Simulation summary

SevenNet-l3i5+D3(BJ) (machine-learned potential) gives substitutional arsenic on the oxygen site (AsO) (site 4 of 4) in lanthanum zinc oxide La2ZnO4 [#2] (site fraction 1/16) a substitutional energy of 3.80 eV.

AM05 predicts that substitutional indium on the gallium site (InGa) (5-fold site) in Ca2Zn4Ga3Al intermetallic [#21] (site fraction 1/9) (remark: doubtful: it includes the strain energy of another functional's geometry) has a substitutional energy of 0.56 eV.

r2SCAN predicts that substitutional copper on the nickel site (CuNi) in rhodium nickel silicide RhNiSi2 [#99] (site fraction 1/8) has a substitutional energy of 0.67 eV.

r2SCAN gives Bi substituting for Sb (next to 4 Ga) in Ga2AlSb3 [P31m] (1 in 18) a substitutional energy of 0.48 eV.

r²SCAN+SOC predicts that substitutional hafnium on the niobium site (HfNb) (site 1 of 2) in Nb3CN2 [#155] (site fraction 1/24) (remark: doubtful: it includes the strain energy of another functional's geometry) has a substitutional energy of -0.79 eV.

PBEsol gives substitutional iron on the aluminum site (FeAl) in Pt3Al intermetallic [#140] (site fraction 1/8) a substitutional energy of 2.31 eV.

PET-MAD-S 1.6 (machine-learned potential) predicts that substitutional germanium on the tellurium site (GeTe) in bismuth oxytelluride [#139] (site fraction 1/5) has a substitutional energy of 2.45 eV.

r2SCAN predicts that substitutional sulfur on the chlorine site (SCl) (1-fold site) in rubidium palladium mercury chloride Rb2PdHg2Cl8 [#12] (site fraction 1/16) has a substitutional energy of 1.84 eV.

r2SCAN predicts that substitutional zirconium on the titanium site (ZrTi) in TiNi2Cu intermetallic [#59] (site fraction 1/8) has a substitutional energy of 0.21 eV.

HSE06 gives I substituting for Te in BeTe [P42/mnm] (1 in 16) a substitutional energy of 2.38 eV.

OFR2 gives substitutional platinum on the tin site (PtSn) in chalcopyrite zinc tin phosphide [#122] (site fraction 1/10) (remark: doubtful: it includes the strain energy of another functional's geometry) a substitutional energy of 1.09 eV.

OFR2 gives Al substituting for Pb (next to 6 Te) in Pb7S2Te5 [P-1] (1 in 14) (remark: doubtful: it includes the strain energy of another functional's geometry) a substitutional energy of 0.74 eV.

r2SCAN predicts that substitutional chlorine on the arsenic site (ClAs) in 2H-gallium arsenide (site fraction 1/24) (remark: doubtful) has a substitutional energy of 1.89 eV.

r2SCAN predicts that substitutional molybdenum on the niobium site (MoNb) in iron niobium germanide FeNbGe2 [#129] (site fraction 1/8) has a substitutional energy of 1.13 eV.

PBEsol predicts that Al substituting for Ge in Co6SiGe2 [P-62m] (1 in 6) has a substitutional energy of -0.22 eV.

mBEEF predicts that substitutional germanium on the silicon site (GeSi) in BeAg2SiS4 [#82] (site fraction 1/5) (remark: doubtful: it includes the strain energy of another functional's geometry) has a substitutional energy of 1.04 eV.

r²SCAN+rVV10 predicts that substitutional cadmium on the cobalt site (CdCo) in delafossite PtCoO2 (site fraction 1/7) has a substitutional energy of 2.82 eV.

r2SCAN gives substitutional phosphorus on the carbon site (PC) in La2Ru2CGe2 [#12] (site fraction 1/4) a substitutional energy of -1.24 eV.

r²SCAN+rVV10 gives substitutional indium on the germanium site (InGe) in lanthanum manganese germanide LaMnGe [#129] (site fraction 1/8) (remark: doubtful: it includes the strain energy of another functional's geometry) a substitutional energy of 1.06 eV.

r²SCAN+rVV10 predicts that Ga substituting for B (site 1 of 3) in BaYB12 [P4/mmm] (1 in 24) (remark: doubtful: it includes the strain energy of another functional's geometry) has a substitutional energy of 2.56 eV.

r²SCAN+SOC gives S substituting for P in La4GePTe2 [P2/m] (1 in 4) (remark: doubtful: it includes the strain energy of another functional's geometry) a substitutional energy of -1.08 eV.

r²SCAN+D3(BJ) gives substitutional scandium on the hafnium site (ScHf) (8-fold site) in Hf3GeO8 [#121] (site fraction 1/12) a substitutional energy of 3.05 eV.

BEEF-vdW gives substitutional lead on the tin site (PbSn) in WSnS2Se2 [#187] (site fraction 1/4) a substitutional energy of 0.47 eV.

r2SCAN predicts that Fe substituting for Cr in CrAl3 [I4/mmm] (1 in 8) has a substitutional energy of 0.17 eV.

SevenNet-l3i5+D3(BJ) (machine-learned potential) predicts that substitutional fluorine on the oxygen site (FO) (4-fold site) in RbScSe2O6 [#186] (site fraction 1/24) has a substitutional energy of -0.78 eV.

r2SCAN predicts that substitutional antimony on the aluminum site (SbAl) (site 1 of 3) in ZrGa2-type TiAl2 (site fraction 1/24) has a substitutional energy of 1.09 eV.

PBEsol predicts that Ni substituting for Si in ScZr4TiSi4 [P4/m] (1 in 16) has a substitutional energy of 1.59 eV.

r²SCAN+rVV10 gives substitutional lead on the cadmium site (PbCd) in Cu2CdGeTe4 [#121] (site fraction 1/5) (remark: doubtful) a substitutional energy of 0.81 eV.

PBEsol predicts that substitutional silicon on the aluminum site (SiAl) in sodium magnesium aluminum sulfide NaMg2AlS4 [#121] (site fraction 1/8) has a substitutional energy of 2.95 eV.

optB88-vdW predicts that Zn substituting for Pb in rock-salt PbSe [Fm-3m] (1 in 16) (remark: doubtful: it includes the strain energy of another functional's geometry) has a substitutional energy of 0.81 eV.

HSE06 predicts that substitutional nickel on the titanium site (NiTi) in strontium titanate [#74] (site fraction 1/6) (remark: doubtful: it includes the strain energy of another functional's geometry) has a substitutional energy of 8.45 eV.

LDA gives substitutional calcium on the tin site (CaSn) (site 2 of 2) in tin disulfide [#166] (site fraction 1/12) (remark: doubtful: it includes the strain energy of another functional's geometry) a substitutional energy of -0.29 eV.